Simulation summary

Compound & Space group & Case & Theory & Remark & Result \\
\hline
h-BN & P6$_3$/mmc & C-H pair (C$_\text{B}$–H$_\text{i}$), at the measured lattice, charge +1, spin 1/2, about C3v symmetry, nucleus: H with 1 C at 1.20 Å, part of the defect and with the most spin & HSE06 & this charge is never the stable one & isotropic component of the ¹H hyperfine tensor 474 MHz; T(¹H) (A∥ = A$_{iso}$ + 2T) 16.4 MHz; Voronoi spin population of the atom 0.174 electrons; s-orbital spin population in the atom's PAW sphere 0.121 electrons; spin-up minus spin-down p occupation in the atom's PAW sphere 0.007 electrons \\
HfO2 & Pca21 & Ta on Hf's site next to interstitial H, charge -1, spin 1/2, about C1 symmetry, nucleus: H with 1 Ta at 1.82 Å and 2 Hf at 2.02 to 2.44 Å, part of the defect, 1.82 Å from the atom with the most spin & PBEsol on HSE06 geometries & the electron may be partly the host's own & isotropic component of the ¹H hyperfine tensor -18.8 MHz; T(¹H) (A∥ = A$_{iso}$ + 2T) 6.48 MHz; Voronoi spin population of the atom 0.052 electrons \\
wurtzite GaN & P6$_3$mc & Mn-H pair (Mn$_\text{Ga}$–H$_\text{i}$), charge 0, spin 5/2, about C3v symmetry, nucleus: H with 1 N at 1.01 Å and 1 Mn at 1.90 Å, part of the defect, 1.9 Å from the atom with the most spin & DD-PBE0 on HSE06 geometries & - & isotropic component of the ¹H hyperfine tensor -5.22 MHz; T(¹H) (A∥ = A$_{iso}$ + 2T) 12.7 MHz; Voronoi spin population of the atom 0.119 electrons \\
cubic Y$_2$O$_3$ & - & Hf-H pair (Hf$_\text{Y}$–H$_\text{i}$), charge -1, spin 1/2, on the Y site with 6 O at a mean 2.28 Å, about C1 symmetry, nucleus: H with 4 Y at 2.28 to 2.37 Å and 5 O at 2.54 to 2.61 Å, part of the defect, 4.23 Å from the atom with the most spin & HSE06 & - & isotropic component of the ¹H hyperfine tensor 0.12 MHz; T(¹H) (A∥ = A$_{iso}$ + 2T) 0.40 MHz; Voronoi spin population of the atom 0.000 electrons \\
θ-Al$_2$O$_3$ & C2/m & Hf-H pair (Hf$_\text{Al}$–H$_\text{i}$), charge +1, spin 1/2, on the Al site with 6 O at a mean 1.93 Å, about Cs symmetry, nucleus: H with 1 O at 1.09 Å and 1 Hf at 2.48 Å, part of the defect and with the most spin & r2SCAN on HSE06 geometries & this charge is never the stable one & isotropic component of the ¹H hyperfine tensor 159 MHz; T(¹H) (A∥ = A$_{iso}$ + 2T) 26.9 MHz; Voronoi spin population of the atom 0.345 electrons \\
wurtzite AlN & P6$_3$mc & Mg-H pair (Mg$_\text{Al}$–H$_\text{i}$), charge +1, spin 1/2, about Cs symmetry, nucleus: H with 1 N at 1.03 Å, part of the defect, 4.31 Å from the atom with the most spin & HSE06 & - & isotropic component of the ¹H hyperfine tensor -0.38 MHz; T(¹H) (A∥ = A$_{iso}$ + 2T) 0.82 MHz; Voronoi spin population of the atom 0.000 electrons \\
zinc-blende GaP & F$\bar{4}$3m & vacancy-H pair (V$_\text{P}$–H$_\text{i}$), charge +1, spin 1/2, about Cs symmetry, nucleus: H with 1 Ga at 1.60 Å, part of the defect, 2.79 Å from the atom with the most spin & DD-PBE0 on HSE06 geometries & this charge is never the stable one & isotropic component of the ¹H hyperfine tensor 41.4 MHz; T(¹H) (A∥ = A$_{iso}$ + 2T) 5.47 MHz; Voronoi spin population of the atom 0.110 electrons \\
zircon (ZrSiO$_4$) & - & F-H pair (F$_\text{O}$–H$_\text{i}$), charge +1, spin 1/2, about C1 symmetry, nucleus: H with 1 O at 0.99 Å, part of the defect, 2.83 Å from the atom with the most spin & PBEsol on HSE06 geometries & this charge is never the stable one & isotropic component of the ¹H hyperfine tensor 7.47 MHz; T(¹H) (A∥ = A$_{iso}$ + 2T) 1.85 MHz; Voronoi spin population of the atom 0.006 electrons \\
ordered Hf$_{0.5}$Zr$_{0.5}$O$_2$ & Pc & W-H pair (W$_\text{Hf}$–H$_\text{i}$), polar orthorhombic phase, Hf and Zr in alternate (001) planes, charge -1, spin 1, about C1 symmetry, nucleus: H with 1 W at 1.70 Å and 1 Zr at 2.03 Å, part of the defect, 1.7 Å from the atom with the most spin & PBEsol on HSE06 geometries & - & isotropic component of the ¹H hyperfine tensor -25.2 MHz; T(¹H) (A∥ = A$_{iso}$ + 2T) 8.78 MHz; Voronoi spin population of the atom 0.082 electrons \\
monoclinic ZrO$_2$ & - & La-H pair (La$_\text{Zr}$–H$_\text{i}$), charge -1, spin 1/2, about C1 symmetry, nucleus: H with 1 O at 0.98 Å and 2 Zr at 2.37 to 2.49 Å, part of the defect, 2.37 Å from the atom with the most spin & r2SCAN on HSE06 geometries & this charge is never the stable one & isotropic component of the ¹H hyperfine tensor 22.9 MHz; T(¹H) (A∥ = A$_{iso}$ + 2T) 2.36 MHz; Voronoi spin population of the atom 0.017 electrons \\